Calculated properties

HSE06-D3//r2SCAN+rVV10 gives AsH3/GaN(10-10), clean surface (molecular adsorption, coverage 1.01 nm⁻²) (remark: not checked against measurements) an adsorption energy E_ads (negative = exothermic) of -1.01 eV.
ωB97M-V//r2SCAN+rVV10 gives CF2 adsorbed on OH-terminated Si(111), with one OH on each top Si atom (molecular adsorption, coverage 0.87 nm⁻²) (remark: not checked against measurements; an idealized termination; at best metastable, as a reacted form is lower in r2SCAN+rVV10) an adsorption energy E_ads (negative = exothermic) of -0.35 eV.
ωB97M-V//r2SCAN+rVV10 gives OH on β-Si3N4(0001) (6.0 Cl/nm², 6.0 NH/nm²) (molecular adsorption, coverage 0.67 nm⁻²) (remark: not checked against measurements; at best metastable, as a reacted form is lower in r2SCAN+rVV10) an adsorption energy E_ads (negative = exothermic) of -0.20 eV.
optB88-vdW//rev-vdW-DF2 predicts that CH3NH2 adsorbed on Al-terminated D023-ZrAl3(110) (remark: the same calculation in rev-vdW-DF2 missed its lab check) has an E_ads (negative if bound) of -1.15 eV and a formation energy taking CH4(g), NH3(g) and H2(g) as reference states of -0.13 eV.